First-principles data

Li2O4W (space group Fd-3m, no. 227) by r2SCAN+U => shear modulus 39 GPa, Young's modulus 99 GPa